Computed values

At the r2SCAN+SOC level, a neutral Zr vacancy in Zr2MoSi6 (space group C222) (36-atom cell, from the pure elements) (remark: doubtful: it includes the strain energy of another functional's geometry) shows a defect formation energy of 4.21 eV.
At the PBEsol level, Ni3CuAl4 (space group Im-3m) shows a density of states within about 0.4 eV of the Fermi level of 0.347 states/eV per atom.
According to HSE06, the point defect Si_Ge (site 1 of 2) in monoclinic Al2Ge2O7 (space group P21/m) (1 out of 8) has a substitution energy of -3.27 eV.
At the r2SCAN level, the (110) surface of TaRh2Ga (space group P4/mmm) (8.1 Å film) shows a mean distance to the nearest neighbour of 2.605 Å, a distance between the film's outermost nuclei of 6.607 Å and a shortest distance between two atoms of 2.541 Å.